compound  symmetry  system  theory  remark  result
orthorhombic WTaSi  Pnma  niobium at the tantalum position, 1 in 8  DFT-HSE06  -  substitution energy -0.18 eV
orthorhombic BiPd$_{2}$(110) surface  Cmc2$_{1}$  10.1 Å film  MS-B86bl  -  work function 4.13 eV
LiZrPtGa  F-43m  (110) surface, 4.4 Å film  DFT-r2SCAN  -  mean nearest-neighbour (NN) spacing 2.593 Å; z$_{max}$ − z$_{min}$ of the slab's atomic positions 4.749 Å; shortest nearest-neighbor distance 2.514 Å
tetragonal Al$_{8}$In(100) surface  I4/mmm  13.2 Å film  DFT-PBEsol  -  work function 4.17 eV
Ta2VMo3  P4/mmm  (110) surface, 8.9 Å film  DFT-PBEsol  -  work function 4.65 eV
tetragonal FeHf$_{4}$(100) surface  I4/m  7.7 Å film  DFT-r2SCAN  -  electronic density of states near the Fermi level (within about 0.2 eV) 0.896 states/eV per atom; spin polarization near E$_{F}$ 13.25 %; largest on-site spin moment 1.262 μB
cubic InPdPtSc(110) surface  F$\bar{4}$3m  9.2 Å film  HISS+SOC  doubtful: it includes the strain energy of another functional's geometry  surface formation energy 1.27 J m⁻²
monoclinic In$_{2}$ZnSr$_{2}$  C2/m  magnesium at the zinc position, 1 in 6  HISS  -  electronic density of states near the Fermi level (within about 0.4 eV) 0.547 states/eV per atom
FeV2O4  Fd-3m  Cd substituting for V, 1 in 8  DFT-HSE06  -  net μ$_{spin}$ per cell 3 μB
tetragonal zircon bismuth vanadate  I4$_{1}$/amd  yttrium at the vanadium position, 1 in 6  mBEEF  doubtful: it includes the strain energy of another functional's geometry  substitution energy 2.66 eV
rhombohedral PtRu$_{6}$(11$\bar{2}$0) surface  R$\bar{3}$m  4.0 Å film  DFT-r2SCAN  -  mean nearest-neighbour (NN) spacing 2.493 Å; z$_{max}$ − z$_{min}$ of the slab's atomic positions 2.692 Å; shortest nearest-neighbor distance 2.414 Å
tetragonal V$_{5}$B$_{2}$C  I4/mcm  titanium at the vanadium position (8-fold site), 5% Ti  DFT-HSE06  -  electronic density of states near the Fermi level (within about 0.4 eV) 0.341 states/eV per atom